crystal, symmetry, system, theory, remark, result
clean amorphous HfO2 after addition of HCl at 2.5 nm⁻², -, "recoil ejection of Hf from the surface, kick along the outward normal to the Hf atom, which has 5 Hf-O and 2 Hf-Cl bonds to the surface and lies 1.56 Å below the highest atom, 1.19 nm² cell at 0 K, one trajectory after a recoil of 19.06 eV, the departing fragment being the kicked atoms with any ligands that hung on them, less any that have broken away", r2SCAN molecular dynamics, "may be off, as the trajectory didn't conserve energy well; a learned potential made the glass", normal kinetic energy of the departing fragment at 131.8 fs 1.15 eV; normal kinetic energy of the departing fragment at 185.8 fs 0.75 eV; normal kinetic energy of the departing fragment at 230.8 fs 2.11 eV; normal kinetic energy of the departing fragment at 263.33 fs 1.92 eV; normal kinetic energy of the departing fragment at 305.67 fs 0.73 eV
"MgZnO2:In (space group Pmc2₁) with In substituting 12.5% of Zn, [In_Zn] = 2.6×10²¹ cm⁻³", -, "periodically doped ordered alloy, neutral impurities, r2SCAN cell parameters from before doping, excluding SOC", r2SCAN, the same calculation in HSE06 missed its lab check, "optical effective mass along a of the undoped host in the rigid-band approximation at the same electron concentration 0.591 m_e; electron optical effective mass along b from the rigid bands of the pristine host at equal carrier density 0.612 m_e; optical effective mass along the c axis (undoped host, rigid bands, same electron concentration) 0.599 m_e"
Rh(111) at zero adsorbate coverage, -, "etch step CCl4(g) → CCl3 (on 2 Rh) + Cl (on 3 Rh), where the CCl3 is held only through its Cl, with no bond from its C to the surface (CCl4 breaking its C-Cl bond), 0.99 nm² surface cell", RPBE//r2SCAN+rVV10, not checked against measurements; a far lower form of the product probably exists; its electronic state is in doubt; r2SCAN+rVV10's magnetism here may be an artefact, reaction energy from the separated reactants to the product 0.17 eV
amorphous phase of HfSiO4, -, "reaction Si-O + CH3OH → Si-OCH3 + H-O of one molecule with one Si-O bond, in the activated complex for reaction at Si in 4-fold O coordination, cleaving a typical 1.62 Å bond to O that links 2 Si at an angle of 133°", r2SCAN+rVV10, a learned potential made the glass, q_Bader(attacked Si) 3.24 e; q_Bader(leaving O) -1.52 e; Bader charge of the molecule-derived O -1.34 e; partial charge (Bader) on the transferred H 0.64 e
"elementary step HI* → H* + I* on the (110) surface of RhAl terminated by both Al and Rh, pre-covered with 7.9 P per nm²", -, surface cell area 1.01 nm², r2SCAN+rVV10//rev-vdW-DF2, "the same calculation in rev-vdW-DF2 missed its lab check on clean surfaces' barriers; the layer has a lower arrangement that the search missed; the search may have missed a lower arrangement of the layer; no saddle, as the path falls straight to the products; a reactant or product has no intact minimum", "barrier along the proposed path, relative to the gas-phase reactant -0.49 eV"
"near-interfacial As-centered dangling bond (back-bond atoms: 2 Ga) in Al2O3-covered, As-terminated GaAs(001)", -, "0.7 Å into the GaAs from interface 1, the upper As-terminated (001) face of GaAs against Al2O3, total charge 0, reaction: among the atoms of As-H + HF, a step that breaks As-H and F-H and forms As-As and H-H", r2SCAN+rVV10, one path at one site in one model; not checked against measurements, energy of the final state with respect to the neutral passivated site alone and a free HF molecule -1.83 eV
Si-N bond-breaking reaction in wet etching of silicon nitride by aqueous HF plus H3O⁺ (cluster model Si(NHSiH3)2(NH2)-NH2), -, "explicit solvation by 3 extra waters, 1 molar etchant in preassociated form, associative channel", ωB97M-V/C-PCM//B3LYP-D4, "this method missed its lab check; the change with temperature is unreliable; rough, as its top isn't a saddle; ωB97M-V's Si-N barriers are far below those from measured etch rates", common logarithm of the transition-state theory (TST) rate per bond per second with 1 molar pre-associated etchant at 80 °C 9.0
orthorhombic HfSi2, Cmcm, "free-standing 0.47 nm diameter [100] nanowire, 4-atom HfSi3 repeat unit", RPBE on rescaled r2SCAN geometries, this method missed its lab check on elements' work functions, WF 4.23 eV
reaction of In(CH3)Cl2 with HCl to form InCl3 and CH4 in the gas phase, -, -, ωB97X-D3(BJ), -, "bond length r(In–C) (reactant 1, reacting bond) 2.11 Å; In-C Mayer BO (reacting bond, reactant 1) 1.08; atomic charge of In in the first reactant from Hirshfeld population analysis 0.64 e; H–Cl interatomic distance for the bond undergoing reaction in the second reactant 1.28 Å; second-reactant Mayer bond order for the H–Cl bond that undergoes reaction 0.99"
bare (110)-oriented Mo, -, "band of the umbrella of CH3 bonded to Al (one mode per cell) at the reacting site after the step AlMe3 → AlMe2* + Me*, cell area 1.1 nm²", PBEsol, such values missed their lab check in r2SCAN+rVV10; the product may have lower forms, vibrational frequency in the harmonic approximation 1123 1/cm
cubic Y2O3, Ia-3, "cobalt on the yttrium site (CoY), -2 charge state, total spin 1, Y site with 6 bonds to O averaging 2.28 Å, approximate point group C1", DD-PBE0 on HSE06 geometries, -, sum of Co atomic spin populations 2.14 electrons; sum of O atomic spin populations -0.03 electrons; sum of Y atomic spin populations -0.11 electrons
hexagonal NbN, P-6m2, "vacancy-mediated migration of tantalum, on the Nb sublattice, in a pair with one Nb vacancy", RPBE on r2SCAN geometries, not checked against measurements; activation energies built on it missed their lab check, "migration energy along [001] 3.01 eV; E_m (3D), upper bound 3.27 eV; energy of the highest solute–vacancy exchange transition state above the lowest-energy solute–vacancy pair 1.94 eV"
a-InGaZnO (In:Ga:Zn = 2:1:3), -, "Ga atom (bonded to 4 O; 3.00 Å from the defect) at interstitial H (charge -1; as a hydroxyl; nearest metals Zn at 2.3 Å, Zn at 2.4 Å, Ga at 2.7 Å, Zn at 2.9 Å and Ga at 3.0 Å)", LAK on r2SCAN geometries, "such values missed their lab check; a learned potential made the glass; it may ionize in a larger cell; metals trap two of the electrons, and in HSE06 such forms are almost never as stable as charge +1", NQCC C_Q for Ga-71 13.5 MHz
the aqueous cleavage of the Ge-O bond of Ge(OH)F2-OSiH3 (a cluster model of SiGe's oxide) by F⁻, -, "3 further explicit waters, etchant at 1 mol/L, a second alternative to the lowest path found, associative path", ωB97M-V/SMD//B3LYP-D4, this method missed its lab check, ΔG‡ at 25 °C (maximum rise in G from the reactants or any prior minimum) 31.8 kJ/mol
germanium monovacancy near the interface of GeO2 with the (001) face of germanium, -, "2.1 Å deep on the Ge side of interface 1, 4 Ge bonds at the site", HISS, one site in one model; the defect moves or rebonds away from this site; includes a wider rearrangement of the stack; not converged with the cell's size; the same calculation in HSE06 missed its lab check, effective correlation energy U for defect charge q = -1 0.34 eV; effective correlation energy U for defect charge q = -2 1.23 eV
ordered Hf0.5Zr0.5O2, Pc, "defect pair of fluorine on the oxygen site and hydrogen at an interstitial site (F_O–H_i), O site, CN = 1 Hf + 2 Zr, ⟨d⟩ = 2.11 Å, M = 0 μB (q = 0) and 1 μB (q = -1)", DD-r2SCAN, one charge is never the lowest (negative U); the host also self-traps holes; such values missed their lab check, vertical photoluminescence energy for hole capture at charge -1 4.62 eV